Calculated properties

| Crystal | Space group | Theory | Magnetic moment per atom [Bohr magnetons per atom] |
|---|---|---|---|
| d-type CuF3K | - | DFT-r2SCAN | 0.00 |
| Na-Mg-Pd-Cd compound Na3MgPd2Cd4 | P4/mbm, #127 | DFT-r2SCAN | 0.00 |
| Ge3MnTe4 | R3m, #160 | r2SCAN+rVV10 | 0.00 |
| strontium lanthanum platinum silicide SrLaPt2Si2 | Imm2, #44 | DFT-r2SCAN | 0.00 |
| Nb2Co2GaSb | P-4m2 | DFT-r2SCAN | 0.00 |
| Cl2O2W | Pmn21, #31 | DFT-r2SCAN | 0.00 |
| cesium barium antimonide CsBaSb | P63/mmc, #194 | DFT-r2SCAN | 0.00 |
| GaGeS | R-3m, #166 | r2SCAN+rVV10 | 0.00 |
| lanthanum zinc antimonide La4Zn3Sb8 | P-4m2, #115 | r2SCAN+rVV10 | 0.00 |
| Ge2I2Te | R-3m, #166 | r2SCAN+D4 | 0.00 |
| FSbSeSr | C2/m, #12 | rev-vdW-DF2 | 0.00 |
| hexagonal LaBr3 | P63/m | DFT-r2SCAN | 0.00 |
| CrSeI | P42/mmc | r2SCAN+rVV10 | 1.00 |
| Y-Tc-Ru compound Y3TcRu2 | P-3m1, #164 | DFT-r2SCAN | 0.14 |
| La3Lu2Ge3 | P63/mcm | DFT-r2SCAN | 0.27 |
| RuIrBe2 | Fm-3m | DFT-r2SCAN | 0.00 |